{"formula": "gaseous AlH2(NEt2)⁻", "case": "doublet, anion of: (diethylamido)dihydridoaluminium", "xc": "ωB97X-D3(BJ)", "remark": "the ion is at best metastable", "central atom–ligand distance d(Al–H) [Å]": 1.636, "Al–N distance [Å]": 1.855, "H–Al–H valence angle [degrees]": 114, "H–Al–N angle [degrees]": 108}
{"formula": "adsorbed Al(CH2CHCH2)(C2H5)2 on Al/Ni-terminated NiAl(110)", "xc": "rev-vdW-DF2", "shortest Al–Ni bond length between adsorbate and surface [Å]": 2.42, "minimum Al-Al bond length between adsorbate and surface [Å]": 2.79, "shortest C–Ni bond length between adsorbate and surface [Å]": 2.09, "shortest C–Al bond length between adsorbate and surface [Å]": 2.17, "max. Al-C bond length (adsorbate) [Å]": 2.42, "maximum C-C bond length within the adsorbate [Å]": 1.54}
{"formula": "clean Si(001)-2×1 with a single Sn atom at the nearest non-bonded equivalent surface site", "case": "reaction SiH4(g) → SiH3* + H* (dissociative adsorption) at the two atoms of one dimer (bare Si and bare Si), surface supercell of 2.36 nm²", "xc": "rev-vdW-DF2//r2SCAN+rVV10", "remark": "not checked against measurements", "adsorption energy prior to reaction, negative for binding [eV]": -0.32, "energy of the product relative to the separated reactants [eV]": -1.99}
{"formula": "interstitial O2 in amorphous In-Ga-O (In:Ga = 1:5)", "case": "site next to a void, relaxing at q = 0 to triplet O2 with no O–metal bonds", "xc": "r2SCAN", "remark": "a learned potential made the glass; not checked against measurements, and a related check on crystals missed; one site in one model; includes a lasting rearrangement of the glass", "effective correlation energy U_eff [eV]": 0.44}
{"formula": "La-doped HfO2/SiO2/Si(001)", "case": "O atom (bonded to 2 Hf at 1.91 to 1.97 Å with an angle of 144°; 2.3 Å into the amorphous HfO2 from the SiO2/HfO2 interface nearest the channel's upper face) in a stack", "xc": "PBEsol ΔSCF on HSE06 geometries", "remark": "atoms' shifts narrowly missed their lab check; one small model of the interface; includes this model's interface dipole", "O 1s core-level shift (CLS) from the average BE inside the amorphous SiO2 covering the channel's upper face [eV]": -2.64, "O 1s ΔBE (initial-state part, ref. mean BE inside a-SiO2 on the top side of the channel) [eV]": -1.37, "O 1s BE shift due to final-state effects, relative to the average line inside the amorphous SiO2 layer on the upper side of the channel [eV]": -1.27}
{"formula": "Rh", "sg": "Fm-3m", "case": "Li diffusing by the vacancy mechanism, substitutional on the Rh site, paired with V_Rh", "xc": "r2SCAN", "remark": "not checked against measurements", "barrier to long-range 3D migration [eV]": 1.64, "maximum saddle-point energy of the dopant-moving jumps, with the lowest dopant–vacancy pair as zero [eV]": 0.52, "vacancy–solute binding energy, positive for attraction [eV]": 0.00}
{"formula": "reaction 4 IrAl(s) + [Al(N(CH3)2)3]2(g) → 6 AlN(s) + 4 Ir(s) + 3 C(s) + 9 CH4(g)", "xc": "optB88-vdW//rev-vdW-DF2", "remark": "this method missed its lab check, putting depositions too far uphill", "reaction energy (electronic) [eV]": -12.02, "thermodynamic driving force as ΔG of reaction at 200 °C, each gas at 1 bar [eV]": -17.44, "thermodynamic driving force as ΔG of reaction at 300 °C, each gas at 1 bar [eV]": -18.40, "thermodynamic driving force as ΔG of reaction at 400 °C, each gas at 1 bar [eV]": -19.34}
{"formula": "monoclinic Ga2O3", "case": "Fe_i defect, q = +1, spin state 2S = 3", "xc": "PBEsol", "remark": "rough, as an atom is too loosely held to be harmonic", "on-site IFC of Fe (softest axis) [eV/Å²]": 4.4, "Fe self-force constant in the principal direction of intermediate stiffness [eV/Å²]": 9.0, "on-site IFC of Fe (stiffest axis) [eV/Å²]": 30.1}